Calculated properties

Mo self-diffusion along the Σ5 (210)[001] symmetric tilt grain boundary in bcc Mo was studied in DFT (PBEsol) (remark: the same calculation in r2SCAN missed its lab check; may depend on the cell's width), where its formation energy of the Mo self-interstitial equals 2.08 eV. Within r2SCAN meta-GGA, Mo self-diffusion along the coincidence interface of Mo(110) with Ti(0001) (matched at 15:14 surface cells, rotated by 0.4°, Ti strained by 1.4% and -0.6%) (remark: this method missed its lab check; an idealized interface; may depend on the cell's width; metastable, as the host can rebuild around the defect; the interface's composition is only metastable; not relaxed in its magnetic state) is found to have a formation energy of the Mo self-interstitial of -0.82 eV.